HSE06 hybrid DFT gives TaIr2 (Fd-3m) a ν_VRH of 0.326, a polycrystalline longitudinal sound velocity of 5.026 km/s, a shear sound speed (polycrystalline) of 2.553 km/s and a Debye temperature (elastic) of 340.3 K.
DFT (PBEsol) gives ordered Ta0.5Nb0.5Sn2 (I422) ((110) biaxial strain, ε = +1.5%) a V/N of 22.3 Å3/atom.